According to PBE0-D3(BJ)//ωB97X-D3(BJ), the gas-phase DEA reaction WF4Cl + e⁻ → WF3Cl + F⁻ (remark: not checked against measurements; a ground state's spin is unsure) has a 0 K thermochemical limit for the reaction of 1.66 eV.
At the scalar-relativistic CCSD(T) level, an isolated pair of neutral Na and Sr atoms (lowest electronic state found, classical scattering by the repulsive part of the potential, by centre-of-mass energy) (remark: not checked against measurements) shows a momentum transfer cross-section σmt at a collision energy of 100 eV of 3.50 Å², a momentum transfer cross-section σmt at a collision energy of 300 eV of 1.90 Å², a momentum transfer cross-section σmt at a collision energy of 1000 eV of 0.936 Å² and a momentum transfer cross-section σmt at a collision energy of 3000 eV of 0.423 Å².
At the RPBE ΔSCF on r2SCAN+rVV10 geometries level, a C atom (bonded to 3 H and C; 2.8 Å above the adsorbate-free surface's top heavy atom; one of 2 alike) of intact adsorbed tBuCOOH on clean TiN(100) surface (θ = 0.86 nm⁻²) (remark: not checked against measurements; at best metastable, as a reacted form is lower; the hole is probably overscreened in this small cell) shows a core-level C 1s binding-energy shift (relative to C bonded to 3 H and C in gaseous tBuCOOH, after adding the adsorbate-free surface's work function) of -2.21 eV.
At the detailed balance with unit sticking on r2SCAN+rVV10//rev-vdW-DF2 level, Si2Cl6 adsorbed on Si-terminated CoSi2(111) (remark: the same calculation in rev-vdW-DF2 missed its lab check on binding energies) shows a log10 of the rate constant for desorption in s⁻¹ at 200 °C of 12.3, a log10 of the rate constant for desorption in s⁻¹ at 300 °C of 13.0 and a log10 of the rate constant for desorption in s⁻¹ at 400 °C of 13.5.
At the r2SCAN+rVV10 level, the reaction Si-C + NH3 → Si-NH2 + H-C of one molecule with one Si-C bond in amorphous SiBCN network in which 8% of the atoms are hydrogen (simulation cell Si28B24N54C8H10) (product of attack on Si bonded to 3 N and 1 C, at one 1.93 Å bond chosen for a low-energy TS, the leaving C linked to 2 B and 2 Si with angles of 95°, 112° and 129° to that bond) (remark: the glass is a bond-switching model) shows a Bader charge on the attacked Si atom of 3.06 e, a Bader effective charge of the departing C atom of -1.96 e, a Bader charge q of the N from the incoming molecule of -1.63 e and a net Bader charge on the transferring H of -0.01 e.
At the LAK on r2SCAN geometries level, an O atom (bonded to 2 Ga and 2 Zn at 1.87 to 2.08 Å) in amorphous multicomponent oxide with In, Ga and Zn cations in a mole ratio of 1:1:4 (quenched structure 2, no defects) (remark: such values missed their lab check; a learned potential made the glass) shows an oxygen-17 quadrupolar coupling C_Q of -2.24 MHz.
At the r2SCAN ΔSCF on r2SCAN+rVV10 geometries level, a Cl atom (in Cl4Ta; bonded to Ta) of reacted TaCl5 (split into Cl4Ta (on In and O) and Cl (on Ga)) on a-InGaZnO4 (6.9 OH/nm²) (θ = 0.86 nm⁻²) (remark: not checked against measurements; one small patch, and a learned potential made the glass; the surface is metastable, as it has a lower form; other products may be lower) shows a Cl 2p3/2 core-electron binding energy (CEBE) shift referenced to the mean CEBE of the inequivalent Cl atoms attached to Ta in an isolated TaCl5 molecule of -3.00 eV, an initial-state part of the Cl 2p3/2 shift (relative to Cl bonded to Ta in gaseous TaCl5, the mean over its unlike such atoms) of -2.09 eV and a final-state (screening) part of the Cl 2p3/2 shift (relative to Cl bonded to Ta in gaseous TaCl5, the mean over its unlike such atoms) of -0.91 eV.
At the RPBE on rescaled r2SCAN geometries level, an isolated 1.07 nm thick (0001) slab of hexagonal ruthenium metal (Ru) (No. 194) (5 atomic layers thick, top surface covered by an ordered nitrogen overlayer at 7.9 atoms nm⁻², T = 300 K, current ∥ [11-20]) (remark: not checked against measurements) shows a width-normalized ballistic conductance at ΔEF = -0.2 eV of 16.2 G₀/nm, a width-normalized ballistic conductance at ΔEF = -0.1 eV of 16.5 G₀/nm, a width-normalized ballistic conductance at ΔEF = +0.1 eV of 16.6 G₀/nm and a width-normalized ballistic conductance at ΔEF = +0.2 eV of 17.7 G₀/nm.
At the hybrid DFT (HSE06) level, a Ge dangling bond (backed by two Si and one Ge) near the interface of SiO2 on relaxed Si0.5Ge0.5(001) (0.5 Å into the Si0.5Ge0.5 from interface 2, total charge 0, reaction: Ge• + H2 → Ge-H + H) (remark: one path at one site in one model; the released atom ends up bonded, not free; this method missed its lab check) shows a formation energy of the initial state from the neutral dangling bond and gas-phase H2 of 0.01 eV, a transition-state energy relative to the isolated neutral dangling bond and gas-phase H2 of 1.49 eV and a ΔE_rxn (separated reactants → separated products) of 1.36 eV.
According to DFT (r2SCAN), Si3Ge (P-4m2) doped to a level of 2.5×10²⁰/cm³ by replacing 0.694% of its Si with P (ordered alloy, periodic array of neutral dopants, site beside 4 Si, at the undoped r2SCAN lattice, site symmetry -42m, no spin-orbit coupling) (remark: not checked against measurements; another form is close in energy, and other methods may prefer it) has an energy of the conduction valley at 0.33 of the way from Γ to Z relative to the band edge (undoped host) of 0.189 eV and a change on doping in the energy of the conduction valley at 0.33 of the way from Γ to Z relative to the band edge of -0.018 eV.
According to HISS, substitutional cobalt on the hafnium site (Co_Hf) in monoclinic hafnium dioxide (μ_tot(q = +1) = 4 μB, μ_tot(q = 0) = 5 μB, q = +1 in a metastable atomic configuration) (remark: the same atoms are lower as another defect; may be a broken-symmetry spin state; the host itself traps this carrier about as well; this method missed its lab check) has a (0/+) CTL above the VBM of 0.80 eV and a (0/+) CTL below the CBM of 5.77 eV.
According to CCSD(T)//ωB97X-D3(BJ), gaseous TaEtCl (name: chloro(ethyl)tantalum) (remark: not checked against measurements; a ground state's spin is unsure; spin-contaminated) has an IP_vert of 7.27 eV, an adiabatic ionization energy (rearranged cation) of 7.03 eV, a vertical electron affinity EA_v of 0.86 eV and an adiabatic electron affinity Eea of 0.85 eV.